Simulation summary

YAgMg in P6$_3$/mmc, #194 | PET-MAD-S 1.6 (machine-learned potential) | heat of formation -0.2 eV per atom
Y4AlGaN6 in P-3m1, 1 + 1 superlattice | PBE | m$_e$* 0.31 mₑ